| compound | space group | theory | G_VRH [GPa] | Hill Young's modulus EH [GPa] | C11 [GPa] | C12 [GPa] | C13 [GPa] | C33 [GPa] |
|---|---|---|---|---|---|---|---|---|
| HfNbN | P3m1 | MACE-MPA-0 (machine-learned potential) | 81.95 | 217.2 | 379.5 | 122.6 | 129.0 | 346.2 |